When As1 Sc1 Se2 V1 (space group P2_1/m) is calculated with r2SCAN+rVV10, the density is 5.24 g/cm³, the energy above competing phases is 59 meV/atom, the cohesive energy is 4.81 eV/atom and the states at Fermi level is 0.19 per eV per atom.

When AgInZrTe4 (silver indium zirconium telluride) (space group P4_122) is calculated with r2SCAN+rVV10, the volume is 31.5 Å³/atom.

We ran r2SCAN+rVV10 on KHgAs (space group P63/mmc) and found that its net moment is 0.00 μB/atom.

We ran r2SCAN+U on ZnCo2MnO4 (zinc cobalt manganese oxide) (space group I-42m) and found that its gain of the lowest order found, collinear or not, over the try's own is 0.0 meV per magnetic atom, its gain of a non-collinear order with the crystal held is 0.0 meV per magnetic atom, its gain of a non-collinear order over the lowest collinear one is 0.0 meV per magnetic atom, its gain of a non-coplanar order over the lowest flat or collinear one is 0.0 meV per magnetic atom, its lead of the lowest order, collinear or not, over parallel spins is 107 meV per magnetic atom and its magnetisation with spins free to turn is 0.12 T.